Calculated properties

Within r²SCAN, a Zn atom (bonded to 5 O; to 4 O without the defect; 3.52 Å from the defect) at an O vacancy (charge +2; the missing O was bonded to 1 In, 1 Ga and 1 Zn; nearest metals Zn at 1.7 Å, In at 2.1 Å, Ga at 2.9 Å, Zn at 3.2 Å and Zn at 3.5 Å) in amorphous InGaZnO₄ quenched at 270 K/ps (remark: such values missed their lab check; a learned potential made the glass; includes a lasting rearrangement of the glass) is found to have a nuclear quadrupole coupling constant C_Q of ⁶⁷Zn of 21.4 MHz and an electric-field-gradient (EFG) asymmetry η of 0.43.